DFT results

DFT (r2SCAN) gives Ni15Mn4Sb [No. 123] a plasma frequency of 4.20 eV, a vF,rms of 4.04 ×10⁵ m/s, a figure of merit ρ0λ of 13.6 ×10⁻¹⁶ Ω m², a ħω_p,min of 3.67 eV, a maximum plasma energy ħω_p of 4.45 eV and a ρλ along the most favorable axis of 11.6 ×10⁻¹⁶ Ω m².

DFT (r2SCAN) gives ordered Ta0.5Nb2.5Mo2 [No. 123] a plasma frequency of 7.13 eV, a vF,rms of 6.60 ×10⁵ m/s, a figure of merit ρ0λ of 7.04 ×10⁻¹⁶ Ω m², a ħω_p,min of 6.11 eV, a maximum plasma energy ħω_p of 7.59 eV and a ρλ along the most favorable axis of 6.15 ×10⁻¹⁶ Ω m².